Calculations on a full inhibitor layer of aniline (bound by aniline → C6H6N* + ½ H2) on bare Ta(110) (1.23 nm² cell, 2.4 molecules per nm²) with r2SCAN+rVV10 yield a widest pinhole diameter upon removal of the most weakly adsorbed molecule of 4.9 Å, an A_vdW/A_surface, with A_vdW the area covered by the molecules' van der Waals spheres of 0.88, a diameter of the largest pinhole in the layer of 1.6 Å and an average adsorbate height above the surface (to the top atom of each molecule) of 3.1 Å.